Simulation summary

crystal	symmetry	system	experiment	theory	remark	calculated band gap [eV]
InRh₂Si	No. 123	-	-	HSE06	-	0.00
L21 TiCo₂Al	-	-	-	r²SCAN	-	0.00
L12-ordered Au₃Cu	-	+1.2% [110]/[001] shear strain	unstrained Au3Cu (ordered L1_2, Pm-3m): band gap = 0 eV (metallic, no gap)	HSE06	-	0.00
Bi2Ge2O7	C2/m	at 12 GPa	-	GW (G0W0@r2SCAN)	-	3.58
Mg₂Cd₅Te₇	No. 160	-	-	HISS	-	2.17
ordered SnTe₀.₅S₁.₅	No. 166	-	-	B1WC	-	0.79
Fr₃Cs₃H₂F₄	No. 12	-	-	r2SCANh	-	3.88
MgZn₄S₃Te₂	No. 119	using the MgCd₄S₃Te₂ cell parameters	-	vdW-DF3-opt1	-	0.63
Ba₂AuAs	No. 166	-	-	LDA	-	0.55
RbCs₂NbO₄	No. 121	-	-	DD-r2SCANH	-	6.42
SbSO	No. 139	[110] axis strained uniaxially by +1%	-	r²SCAN	-	0.00
ordered Sc₀.₆Al₀.₄N	No. 71	-	-	HSE06	-	1.65
PbHg₄S₅	No. 44	-	-	evGW0@r2SCAN	-	1.32
InGa2	I4/mmm	on the lattice of InSn2	-	r2SCAN+SOC	-	0.00
Ba₂LaRuO₆	No. 2	biaxially strained by +0.5% in the (100) plane	-	TASK	not the ground state	1.31
Pd₃InSnBi	No. 146	-	-	HSE06	-	0.00
Au₃AgCu₂	No. 123	using the Pd₃AgCu₂ cell parameters	-	HISS+SOC	-	0.00
In2Ga2STe3	P3m1	-1.5% biaxial strain in the (0001) plane	-	HSE06+D3(BJ)	-	1.12
Ga₄BAs₃Sb₂	No. 8	-	-	evGW0@PBEsol	-	0.88
RbSnAs	No. 156	-	-	TASK	-	1.21
CuZn₂As₂O₈	No. 2	-	-	r²SCAN	-	1.58
strontium titanium oxide	No. 148	biaxially strained by +3% in the (10-10) plane	unstrained SrTiO3 (perovskite): band gap = 3.2 eV (approximate value)	rSCAN	-	3.95
SrLa2S2F4	I4/mmm	+1% biaxial strain in the (001) plane	-	HISS+SOC	-	3.14
In3AlNAs3	Cm	-	-	r2SCAN+D3(BJ)-ATM	-	0.00
Al₅GaSn	No. 123	-	-	HSE06	-	0.00
In₂Ga₂AsP₂Sb	No. 3	biaxially strained by +2% in the (100) plane	-	HSE06	-	0.41
ordered GeAs₀.₂₅P₀.₇₅	No. 107	pressurized to 6 GPa	-	HSEsol	-	0.00
Cs₂SrCaAs₂	No. 115	-	-	rev-vdW-DF2	-	1.12
zinc(II) sulfide	No. 156	-	ZnS (sphalerite, F-43m): band gap = 3.6 eV (at Γ)	PBEsol+D3(BJ)	-	1.96
WPt₂	No. 71	[100] axis strained uniaxially by -2.25%	-	BLYP	-	0.00
ZrO2	P42/nmc	-	band gap = 5.8 eV (tetragonal)	DD-RSH-CAM+SOC	-	6.81
ZrIr₂Fe	No. 123	-	-	GGA-PBEsol	-	0.00